With r2SCAN meta-GGA, we obtain for TiSi₂O₆ in C2/c (T = 600 K) a median mean free path of heat carriers of 11 nm, a median phonon group velocity (heat-carrying modes) of 3.9 km s⁻¹ and a median phonon scattering time for heat-carrying modes of 3.0 ps.
With r2SCAN meta-GGA, we obtain for GeB₄O₇ in Pmn2₁ (remark: signs depend on the cell's orientation) a SHG tensor component d32 of -1.65 pm/V, a SHG tensor component d31 of -1.27 pm/V and a SHG tensor component d33 of 1.05 pm/V.